Calculated properties

Crystal & Case & Theory & Remark & Lower bound on log10 of the ratio of uptake rates, Mo(110) to SiO$_{2}$, at 550 °C & Upper bound on log10 of the uptake-rate ratio, Mo(110) to SiO$_{2}$, at 550 °C \\
\hline
pristine Mo(110) compared to a-SiO$_{2}$ with a surface OH density of 4.1 per nm² & initial uptake of MoCl5 after the inhibitor 1,3-dimethylimidazol-2-ylidene (100 Pa; a full layer wherever it stays), gas-phase precursor at a pressure of 10 Pa & transition-state theory on optB88-vdW//r²SCAN+rVV10 (no better than guessing on published processes) & r2SCAN+rVV10 missed its lab check on sticking probabilities; first steps on ideal surfaces, not a film's selectivity; one patch of a glass that a learned potential made; the limits are for a further step that takes 1 s or no time; the slab has a lower form; this approach missed its lab check on selectivity; uptake on Mo(110) may be too high; uptake on SiO2 may be too low & -3.7 & 1.0 \\